DFT results

ωB97X-D3(BJ) predicts that the gas-phase reaction Hf(CH3)2Cp2 + SiH(OSiH3)3 → HfH(CH3)Cp2 + Si(CH3)(OSiH3)3 (second reactant: a molecular model of a hydride; surface modeled: silica) has a reaction entropy ΔSr (298 K, 1 bar) of 6.6 J/(mol K) and a zero-point energy difference (products minus reactants) of -1.7 kJ/mol.
rev-vdW-DF2//r2SCAN+rVV10 gives the etch step *RuCl2 + *Cl → RuCl3(g) (the Ru is an adatom, and takes Cl from the terrace) on Ru(0001) whose terrace holds 4.0 Cl atoms per nm² (1.01 nm² supercell) (remark: not checked against measurements; other bonds change too; the open-shell product is less sure) an energy of reaction with the products at infinite separation of 5.89 eV and a desorption energy of the gaseous reaction product of 5.49 eV.
PBEsol + Landauer transport gives the Σ73 (981)[-111] symmetric tilt grain boundary in fcc Cu (remark: the same calculation in r2SCAN missed its lab check; may include another fault beside the boundary; a lower structure may exist; may depend on the cell's size; the boundary changed form in its last relaxation) a specific resistance of 0.0554 fΩ m², a mean electron reflectance of 6.09 % and a ballistic Landauer conductance per unit area of 1.100 ×10¹⁵ S/m².
HSE06 on r2SCAN geometries predicts that an O atom (bonded to 1 Ga and 2 Zn; to 2 Ga and 1 Zn without the defect; 2.90 Å from the defect) at an O vacancy holding one H (charge +1; as H on metal; the missing O was bonded to 1 In, 1 Ga and 2 Zn; nearest metals Ga at 1.7 Å, In at 2.2 Å, Zn at 2.9 Å, Zn at 3.0 Å and Zn at 3.0 Å) in amorphous 3:1:2 indium-gallium-zinc oxide (remark: such values missed their lab check; a learned potential made the glass; includes a lasting rearrangement of the glass) has a C_Q (e²qQ/h) of ¹⁷O of 4.92 MHz.
ωB97M-V//ωB97X-D3(BJ) predicts that the gas-phase dissociation nPrSH⁺ → CH3CH2CHSH⁺ + H (parent molecule: 1-propanethiol) (remark: not checked against measurements) has a dissociation energy at 0 K of 1.58 eV.
HSE06-D3(BJ)//r2SCAN+rVV10 gives the reaction N-SiH(NMe2)2* + H → N-Si(NMe2)2* + H2 (hydrogen abstraction by a radical; following N-H* + SiH(NMe2)3 → N-SiH(NMe2)2* + HNMe2; the grafted Si is bonded to one NH of the surface) on β-Si3N4(0001) with 6.0 surface NH2 and 6.0 surface NH species per square nanometre (1.50 nm² supercell) (remark: not checked against measurements) a reaction energy ΔE, separated reactants → separated products of -0.42 eV, an energy change from the separated reactants to the separated products, at the energetically preferred site found of -0.47 eV, an E(adsorbed products) − E(separated reactants), before desorption of -0.50 eV and an energy cost of desorbing the gaseous product from the surface of 0.08 eV.
r2SCAN-D4//ωB97X-D3(BJ) gives the reaction SiH2ClI(g) + e⁻ → SiH2Cl⁺(g) + I(g) + 2e⁻ (remark: not checked against measurements) a thermochemical threshold at 0 K of 11.11 eV.
RPBE//rev-vdW-DF2 predicts that the reaction MoF* → Mo* + F* on Mo/N-terminated β-Mo2N(001) (remark: this method puts whole depositions too far uphill) has a surface reaction energy ΔE, each adsorbate in its own cell of 0.84 eV.
optB88-vdW//r2SCAN+rVV10 predicts that the reaction Mo(MeCp)(CO)2(NO) → O* + C8H7MoNO2* (Mo(MeCp)(CO)2(NO) = dicarbonyl(methylcyclopentadienyl)(nitrosyl)molybdenum) at a full inhibitor layer of (dimethylamino)trimethylsilane (bound by SiMe3(NMe2) → SiC5H14N* + ½ H2; 2.0 per nm²), less one molecule per cell, on bare Mo(110) (1.54 nm² cell) (remark: not checked against measurements) has a final-state energy with products adsorbed, relative to reactants at infinite separation of -8.89 eV.
r2SCAN+rVV10 gives hydroxylated rutile SnO2(110), with 4.7 terminal OH and 4.7 bridging OH per nm², after adsorbing 0.8 HF per nm² (1.29 nm² supercell) (remark: sensitive to the slab's thickness) a N_broken (back bonds, per cell) of 0.0.
HSE06//r2SCAN+rVV10 gives an α-cristobalite SiO2(101) surface carrying 4.9 fluorine atoms per nm² that has then adsorbed 2.5 HF per nm² (1.63 nm² supercell) (remark: a rebuilt layer, which a real surface needn't reach) a VBM of the upper half of the slab vs. vacuum of -10.24 eV and a lowest empty level of the top half of the slab, measured from vacuum of -2.09 eV.
DFT-r2SCAN predicts that V_O near the a-Hf0.5Zr0.5O2/a-SiO2 interface (at a depth of 5.6 Å in amorphous Hf0.5Zr0.5O2 from interface 1, 3-fold coordinated by Zr) (remark: one site in one model; not converged with the cell's size; a lower structure may be missing; the same calculation in HSE06 missed its lab check) has a Hubbard U of the defect level, U_eff, with q = +1 as the middle charge state of 0.31 eV.
ωB97M(2)//PBE0-D3(BJ) gives the gas-phase reaction Cd(NEtMe)2 → CdH(NEtMe) + MeN=CHMe (remark: not checked against measurements) a reaction enthalpy change, ΔH_rxn (298 K) of 50.7 kJ/mol.
ωB97M-V//ωB97X-D3(BJ) gives gaseous AuBr (name: gold monobromide) (remark: not checked against measurements; includes a large, rough spin-orbit shift) a vertical ionization potential of 9.67 eV and an AIE of 9.66 eV.
r2SCAN on HSE06 geometries predicts that a Ge vacancy adjacent to F substituting for O in rutile germania (P4_2/mnm, #136) (charge -2, spin 1/2, about Cs symmetry, nucleus: Ge with 6 O at 1.75 to 1.98 Å, 4.32 Å from the atom with the most spin) has a CQ(⁷³Ge) of 24.3 MHz and a net unpaired spin inside the atomic Voronoi polyhedron of -0.001 electrons.
DFT-PBEsol predicts that the fcc Ir(111)/hcp Ti(0001) (7 atomic layers)/fcc Ir(111) stack (layers named in order from the bottom, domain matching 16:13:16 in surface cells, strain within 1.8%, close-packed rows offset in azimuth by 14° then 14° relative to the preceding layer, one lead twinned relative to the other) (remark: the same calculation in r2SCAN missed its lab check; an idealized interface) has a work of adhesion between the Ti and the upper Ir of 5.83 J/m2.
DFT-PBEsol predicts that the {100}-microfaceted close-packed step (A step) on the (111) surface of scandium trialuminide (Al3Sc) (L12 structure, unreconstructed, one layer high, from the vicinal (112) surface with terraces 6.7 Å wide, lowest-energy edge termination in PBEsol at midway chemical potentials, whose least coordinated atom is Sc with 7 neighbours, with 0.33 more Sc atoms per period than the crystal and its terraces would have, mean over the Al atoms with 9 neighbours within 3.46 Å) has an outward relaxation perpendicular to the vicinal surface relative to the bulk-terminated position of 0.12 Å and an average bond length change relative to bulk of 0.2 %.
LAK on r2SCAN geometries predicts that an O atom (bonded to 2 Ga and 2 Zn; 2.68 Å from the defect) at an O vacancy holding one H (charge +1; as H on metal; the missing O was bonded to 1 In and 2 Ga; nearest metals Ga at 1.5 Å, Ga at 2.0 Å, In at 2.5 Å, In at 3.2 Å and Ga at 3.6 Å) in a-InGaZnO4 (cooling rate 3 K/ps) (remark: such values missed their lab check; a learned potential made the glass; includes a lasting rearrangement of the glass) has a C_Q (e²qQ/h) of ¹⁷O of -2.43 MHz.
PBEsol + Boltzmann transport gives 6R-CaSi2 (R-3m) (remark: the same calculation in r2SCAN missed its lab check) an electrical resistivity due to phonon scattering at 295 K, current along a of 20.5 uOhm cm, an electron-phonon resistivity at 295 K along [001] of 27.9 uOhm cm and a direction-averaged phonon-limited resistivity at 295 K of 22.5 uOhm cm.
r2SCAN + T-matrix and Boltzmann transport gives Fe substituting for C in 4H-silicon carbide (P6_3mc, #186) (4H, C k site, neutral charge state, off-site Fe (interstitial–vacancy-like), defect concentration 1×10²⁰ cm⁻³, directionally averaged) (remark: this method missed its lab check) a lattice thermal conductivity at 300 K with defect scattering from the mass difference only of 237 W/mK and a κ_lat at 300 K with the defect modeled as a pure force-constant perturbation of 189 W/mK.
HSE06 on r2SCAN geometries predicts that a hydroxyl's H at interstitial H (charge +1) in amorphous In-Ga-O with In:Ga = 1:5 (remark: such values missed their lab check, which had only other elements; a learned potential made the glass; some sites include a lasting rearrangement of the glass) has an average absolute value of C_Q(²H) across 8 sites of 0.244 MHz, a lowest absolute value of C_Q(²H) across 8 sites of 0.197 MHz, a ²H C_Q magnitude (max. of 8 sites) of 0.292 MHz, a 1σ width of the distribution of ²H quadrupolar coupling (C_Q) magnitudes over 8 sites of 0.033 MHz, a size of the quadrupole coupling C_Q of ²H (mean over the 4 sites where its O is bonded to 2 Ga) of 0.241 MHz and an average absolute value of C_Q(²H) across the 3 O–H sites whose O has 1 In and 1 Ga bonded neighbors of 0.243 MHz.
optB88-vdW//r2SCAN+rVV10 predicts that the reaction B2H6 → B2H5* + H* on (2×1)-reconstructed Si0.5Ge0.5(100) with each dimer atom capped by one Cl (surface cell area 1.22 nm²) (remark: not checked against measurements; one random arrangement of the alloy) has a final-state energy with products adsorbed, relative to reactants at infinite separation of 0.59 eV.
transition-state theory on optB88-vdW//r2SCAN+rVV10 predicts that MoCl5 adsorbed on TiN(111), with a full layer of NH in the places of the next N (0.93 nm² cell, gas at 10 Pa) (remark: not checked against measurements; crowded by its periodic images; the adsorbed molecule is an ion) has a base-10 logarithm of the equilibrium fractional coverage of the intact adsorbate at 250 °C, without reactions of 0.0.
optB88-vdW//rev-vdW-DF2 gives adsorbed Al(C5H7O2)Cl2 on the mixed Al–Ir-terminated (110) facet of IrAl (acac: acetylacetonate) (remark: the same calculation in rev-vdW-DF2 missed its lab check on binding energies; some starts fell apart, so it may be short-lived) an adsorption Gibbs free energy ΔG_ads(T, p) at T = 200 °C and p = 10 Pa, harmonic approximation of -0.15 eV, an adsorption Gibbs free energy ΔG_ads(T, p) at T = 300 °C and p = 10 Pa, harmonic approximation of 0.19 eV and an adsorption Gibbs free energy ΔG_ads(T, p) at T = 400 °C and p = 10 Pa, harmonic approximation of 0.53 eV.